Computed values

formula & space group & case & functional & result \\
\hline
intermetallic LaIrPtGa$_{2}$ & Cmme & Sn substitutional on Ga (SnGa) (5-fold site), sublattice concentration 1/12 & HSE06 & electronic DOS in a window of about ±0.4 eV centered on the Fermi energy 0.429 states/eV per atom \\
CaTiF$_{6}$ (calcium hexafluorotitanate) & C2/m & (010) face, 11.6 Å thick film & HSE06 & E$_{surf}$ 0.52 J m⁻² \\
intermetallic HfZr$_{4}$Ag(110) surface & P4/mmm & 6.6 Å thick film & PBEsol & E$_{surf}$ 1.73 J m⁻² \\
intermetallic ScCo$_{2}$(10$\bar{1}$0) surface & P6$_{3}$/mmc & 4.1 Å thick film & PBEsol & magnetization M 0.71 μB per atom \\